Simulation summary

crystal; case; theory; remark; quadrupole interaction constant C_Q of the ⁷¹Ga nucleus [MHz]
amorphous InGaZnO4 with a low mass density of 5.24 g cm⁻³; "Ga atom (bonded to 4 O; 3.48 Å from the defect) at interstitial H (charge -1; as H on metal; nearest metals In at 1.7 Å, Ga at 3.1 Å, Ga at 3.5 Å, Zn at 3.7 Å and Ga at 3.7 Å)"; HSE06 on r2SCAN geometries; "such values missed their lab check; a learned potential made the glass; usually not the lowest form at this charge"; 15.6